DFT results

TASK predicts that C_i near the SiO2/4H-SiC(11-20) interface (1.3 Å into the amorphous SiO2 from interface 2, bonded to 1 C + 1 H + 1 O + 1 Si at charge +2, bonded to 1 O + 2 Si at charge -2) (remark: one site in one model; a metastable level in HSE06; the defect moves or rebonds away from this site; the same calculation in HSE06 missed its lab check) has a defect level (+2/+1) above EV of 4H-SiC of 0.60 eV.